First-principles data

| Formula | Space group | Functional | Computed VBM–CBM gap [eV] |
|---|---|---|---|
| Nb3Te5Se | Cm | HSE06+D3(BJ) | 0.0 |